Computed values

bare monoclinic ZrO2(-111), surface Zr atom (bonded to 6 O, and to O of the adsorbate; 1.4 Å below the adsorbate-free surface's top heavy atom; one of 2 alike) beside reacted dicobalt hexacarbonyl tert-butylacetylene (rearranged), coverage 0.75 per nm² by r2SCAN ΔSCF on r2SCAN+rVV10 geometries (remark: its lab check passed, but had no case like this; other products may be lower; less sure for a transition metal in a compound) -> Zr 3d5/2 core-level shift with respect to the substrate line 0.08 eV, initial-state term of ΔEB(Zr 3d5/2) relative to the substrate line 0.07 eV, final-state term of ΔEB(Zr 3d5/2) relative to the substrate peak 0.01 eV